formula & symmetry & system & functional & remark & result & expt. \\
\hline
Pb3Ti2O7 & I4/mmm & - & r2SCAN with the gap of HSE06, with independent particles & - & largest principal value of the long-wavelength refractive index n∞ 2.59; effective single-oscillator energy 6.3 eV & - \\
Ca5Al5Sn & P-6m2 & - & r2SCAN meta-GGA & - & E_form -0.43 eV/atom & - \\
olivine-type LiScSiO4 & - & - & a learned potential, quasi-harmonic to first order, on a structure that the potential relaxed and DFT didn't & - & direction-averaged linear CTE at 300 K (MLIP) 10.1 ×10⁻⁶ K⁻¹; linear thermal expansivity α averaged over 300–1000 K with a machine-learned force field 12.0 ×10⁻⁶ K⁻¹; average Grüneisen parameter at 300 K from a machine-learning potential 1.296; (∂P/∂T)_V at 300 K from a machine-learned interatomic potential 3.44 MPa/K; axial thermal expansivity along a at T = 300 K using a machine-learned force field 9.5 ×10⁻⁶ K⁻¹; coefficient of thermal expansion in the b direction at 300 K calculated with a machine learning interatomic potential 9.1 ×10⁻⁶ K⁻¹ & - \\
TiNb5C4 & C2/m & - & isotropic Eliashberg theory in r2SCAN & - & Tc (isotropic Migdal–Eliashberg) 0.1 K & - \\
tetragonal TlInTe2 (310) & I4/mcm & - & r2SCAN+rVV10 & - & surface energy σ 0.38 J m-2 & - \\
Fe4AlGe & C2/m & - & r2SCAN+DMFT at 600 K with a fixed double counting, paramagnetic, from the conductivity under 0.5 eV & - & plasma energy from the DMFT conductivity integrated up to 0.5 eV 4.32 eV & - \\
HfCuSiAs (113) & P4/nmm & - & DFT (PBEsol) & - & surface energy σ 1.58 J m-2 & - \\
GaTi3N2 & P63/mmc & - & r2SCAN meta-GGA & - & bulk elastic modulus 195 GPa & - \\
CaVO2 & R-3m & - & r2SCAN+U & - & r2SCAN+U BTE phonon MFP at 50% thermal conductivity accumulation at 300 K 50.5 nm; four-phonon contribution to the total scattering of heat-carrying phonons at 300 K (r2SCAN+U) 5.33 % & - \\
orthorhombic ZnSnN2 & Pna21 & - & HSE06 hybrid DFT & - & highest principal lattice thermal conductivity at 300 K from the Peierls–Boltzmann equation with the HSE06 hybrid functional 47.73 W/(m·K) & - \\
BaZn2O3 & Cmc2_1 & - & r2SCANh & - & calculated smallest direct gap 3.29 eV; mass per unit volume 5.90 g/cm3; energy above the convex hull of competing phases 9 meV per atom & - \\
LiLa3Ti2O9 & P21/c & - & r2SCANh & - & total (electronic + ionic) dielectric constant 52.2 & - \\
TaW2 & Fmmm & (113) surface & r2SCAN+rVV10 & - & work function φ 4.88 eV & - \\
Ca3Sn2O7 & Cmc2_1 & - & harmonic phonons in HSE06 (as a correction to r2SCAN's) & - & rms vibrational amplitude of oxygen along a single axis at 298 K with the HSE06 hybrid functional 0.083 Å; average O phonon frequency (HSE06) 411 cm-1 & - \\
AuSiP (11-20) & R3m & - & r2SCAN+rVV10 & - & surface energy σ 1.05 J m-2 & - \\
Ba3Sn2O7 & I4/mmm & - & r2SCAN+rVV10 & - & modulus of elasticity in shear 70 GPa; Young modulus 178 GPa & - \\
ZnIn2SnO6 & R3 & - & r2SCAN meta-GGA & - & mass per unit volume 7.02 g/cm3; energy above the convex hull of competing phases 40 meV per atom; E_coh 4.40 eV/atom & - \\
Rb2HfS3 & Pnma & - & r2SCAN+rVV10 & - & volume 30.1 A^3/atom & - \\
InZr3N2 & P6_3/mmc & - & r2SCAN meta-GGA & - & intermediate-to-maximum principal plasma frequency ratio 1; solar absorptance of a flat surface 41 %; daylight transmittance at a film thickness of 200 nm 0.00 %; plasmonic FOM (−Re ε/Im ε) at 555 nm 0.33; reflectance R at λ = 555 nm 59 %; polarization-dependent reflectance difference (555 nm) 4 points & - \\
double perovskite Sr2ZnUO6 & - & - & r2SCAN meta-GGA & - & bulk elastic modulus 127 GPa & - \\
SnTe5 & P2/m & - & r2SCAN+rVV10 & - & ¹¹⁹Sn QS 0.32 mm/s & - \\
Al4GeO7 & Pmn21 & - & r2SCAN meta-GGA & - & E_form -2.83 eV/atom & - \\
LaAu3Si2 & C2/m & - & r2SCAN meta-GGA & - & magnetic moment 0.00 μB/atom & - \\
BaPdGa (100) & P2_13 & - & r2SCAN meta-GGA & - & work function φ 2.62 eV & - \\
Li2Se2 & P6_3/mmc & - & r2SCAN meta-GGA & - & mass per unit volume 3.65 g/cm3; energy above the convex hull of competing phases 60 meV per atom; E_coh 3.07 eV/atom & - \\
Tl2MnSnTe4 & I-42m & - & r2SCAN+rVV10, with PBEsol+U's ε∞ & - & maximum zone-center phonon frequency with LO-TO splitting 203 cm-1; maximum principal refractive index n_max 3.79 & - \\
alpha-Mg2SiO4 & - & - & r2SCAN+rVV10 & - & mass per unit volume 3.26 g/cm3; energy above the convex hull of competing phases -24 meV per atom; E_coh 5.96 eV/atom & density 3.21 g/cm³ (forsterite, given as specific gravity) \\
TaZnGa2 & P4/mmm & - & r2SCAN meta-GGA & - & mass per unit volume 10.48 g/cm3; energy above the convex hull of competing phases 116 meV per atom; E_coh 3.87 eV/atom; DOS at the Fermi level 0.42 per eV per atom & - \\
Bi3Te2Se2 & R-3m & gap: HSE06, wavelength: 215, period: 100, width: 30, height: 150 & r2SCAN, with independent particles & - & 215 nm refractive index (RI) of the film 0.65; extinction coefficient k of the film at 215 nm 1.57 & - \\
PrNiAs & P63/mmc & - & r2SCAN meta-GGA & 4f levels left out & calculated Eg 0.00 eV & - \\
NaInTe2 & I4/mcm & (100) surface & r2SCAN+rVV10 & - & ionization potential 5.79 eV & - \\
Y3GaTe2 & C2/m & temperature: 300 & HSE06 hybrid DFT & without scattering by electrons; metallic, and in good metals electrons carry most of the heat; the lattice part leaves out scattering by electrons, so may be too high & highest principal lattice thermal conductivity at 300 K from the Peierls–Boltzmann equation with the HSE06 hybrid functional 9.39 W/(m·K); Tr(κL)/3 of the isotope-pure crystal at 300 K from the phonon Boltzmann equation with HSE06 9.05 W/(m·K); κ_lat (a axis, 300 K, HSE06 BTE) 9.38 W/(m·K); b-axis lattice thermal conductivity at 300 K (HSE06, phonon BTE) 8.21 W/(m·K); κL,c (300 K, BTE, HSE06) 9.01 W/(m·K) & - \\